Calculated properties

V_O near the a-ZrO2/a-Al2O3 interface, 5.2 Å into the amorphous Al2O3 from interface 1, at a site bonded to 3 Al by hybrid DFT (HSE06) (remark: one site in one model; a metastable level; a nearby site is lower; a lower state of another sort isn't counted; a lower structure may be missing; this method missed its lab check; includes rebonding) -> vertical charge transition level above the VBM of amorphous ZrO2 (charge +2 → +1) 4.81 eV, ionic relaxation energy in charge state +1 after a vertical transition from charge state +2 2.02 eV, vertical charge transition level above the VBM of amorphous ZrO2 (charge +1 → +2) 0.59 eV, ionic relaxation energy in charge state +2 after a vertical transition from charge state +1 2.21 eV, ΔQ between the relaxed geometries of charge states +2 and +1 6.6 amu^½ Å